Ti4VC2N3 in R3m, S substituting for N (site 3 of 3), 1 in 12 by r2SCAN => ΔE_sub 1.76 eV